First-principles data

Crystal  Symmetry  System  Functional  Remark  Result
C54 TiGe2  Fddd  dilute Ca solute  r2SCAN  it replaces Ti  heat of solution at saturation 2.38 eV; change of volume 15.3 Å³ per solute atom
GaP  -  (Te_P–V_P) defect complex  r2SCAN  Te_P–v_P can rearrange into a lower defect  transition level above valence band (+2/0) 0.53 eV
Cs₂Al₂As₂O₇ (010)  Imm2, No. 44  top layer Cs₂O, then AlO, from the bulk band edges  HSE06  -  electron affinity -0.4 eV
ZrNiAl-type LaPdSn (10-10)  -  top layer La, then Pd  r2SCAN  -  work function 2.7 eV